First-principles data

Formula	Symmetry	System	Functional	Remark	Result
La2CuSn6	Amm2	-	DFT (PBEsol)	doubtful	density of states within about 0.2 eV of the Fermi level 0.217 states/eV per atom
Hf4Pd	I4/mmm	(110) surface, 4.5 Å film	MVS	-	density of states within about 0.2 eV of the Fermi level 0.837 states/eV per atom
(0001) Rh$_2$NiAl$_4$ surface	R$\bar{3}$m	13.3 Å film	r2SCAN+rVV10	-	density of states within about 0.2 eV of the Fermi level 0.328 states/eV per atom
(101) Ca$_5$Ag$_4$Zn surface	P4/mmm	3.6 Å film	DFT (r2SCAN)	-	density of states within about 0.2 eV of the Fermi level 0.615 states/eV per atom
(10$\bar{1}$0) La$_2$Cu$_6$P$_3$ surface	P$\bar{6}$2m	18.5 Å film	r2SCAN+SOC	-	density of states within about 0.2 eV of the Fermi level 0.379 states/eV per atom
Ti3Cu	P4/mmm	(110) surface, 4.0 Å film	DFT (PBEsol)	-	density of states within about 0.2 eV of the Fermi level 1.401 states/eV per atom
(11$\bar{2}$0) PdGaO$_2$ surface	R$\bar{3}$m	13.2 Å film	DFT (PBEsol)	-	density of states within about 0.2 eV of the Fermi level 0.171 states/eV per atom
NbV$_6$Mo$_2$	-	(001) thin film, about 9 Å thick (on the ordered crystal's own axes), with Ta for the outermost V	DFT (PBEsol)	-	density of states within about 0.2 eV of the Fermi level 1.319 states/eV per atom
(010) CaPtSi surface	Pnma	6.5 Å film	rev-vdW-DF2	-	density of states within about 0.2 eV of the Fermi level 0.511 states/eV per atom
Mg4Pt2PdAg	R-3m	(11-20) surface, 6.7 Å film	DFT (PBEsol)	doubtful	density of states within about 0.2 eV of the Fermi level 0.399 states/eV per atom
NbVMo$_3$	Cmcm	-	optB88-vdW	-	density of states within about 0.2 eV of the Fermi level 0.560 states/eV per atom
(010) Sr$_2$CaGa$_2$Ge$_2$ surface	Immm	11.6 Å film	hybrid DFT (HSE06)	-	density of states within about 0.2 eV of the Fermi level 0.261 states/eV per atom
TiMo6	Fmmm	(001) surface, 15.4 Å film	DFT (LDA)	-	density of states within about 0.2 eV of the Fermi level 0.807 states/eV per atom
(110) V$_8$Ir surface	I4/mmm	18.8 Å film	DFT (PBEsol)	-	density of states within about 0.2 eV of the Fermi level 1.097 states/eV per atom
Ti2Ru5Al3	P2/m	(110) surface, 8.3 Å film	DFT (PBEsol)	-	density of states within about 0.2 eV of the Fermi level 0.738 states/eV per atom
(110) Y$_2$CoZn surface	P4/mmm	9.6 Å film	DFT (r2SCAN)	-	density of states within about 0.2 eV of the Fermi level 0.808 states/eV per atom; spin polarisation near the Fermi level -18.46 %; largest spin moment on one atom 1.453 μB